When VSn3S2Se6 in P3m1 is calculated with N12, the density of electronic states g(E) within roughly 0.4 eV on either side of the Fermi level is 0.341 states/eV per atom, the spin polarisation near the Fermi level is 64.99 % and the max. atomic spin moment m_s is 1.337 μB.